Calculated properties

Within PET-OMat-S (machine-learned potential), ordered Rb2Te0.5S0.5Se2 [Cm] is found to have a shear modulus (Hill average) of 6.35 GPa, a Young's modulus (Hill average) of 16.22 GPa, a highest zone-centre vibration of the computed cell of 319.6 cm⁻¹, an energy of mixing from Rb2TeSe2 and Rb2SSe2 in the Cmc21 structure of 1.334 meV/atom, a Poisson's ratio (Hill average) of 0.278 and a longitudinal speed of sound in a polycrystal of 2.357 km/s.

Ga4AlAs4Sb [R3m] was studied in SevenNet-l3i5 (machine-learned potential), where its shear modulus (Hill average) equals 27.32 GPa, its Young's modulus (Hill average) equals 70.72 GPa, its elastic constant C11 equals 98.75 GPa, its elastic constant C12 equals 40.28 GPa, its elastic constant C13 equals 34.52 GPa and its elastic constant C33 equals 99.90 GPa.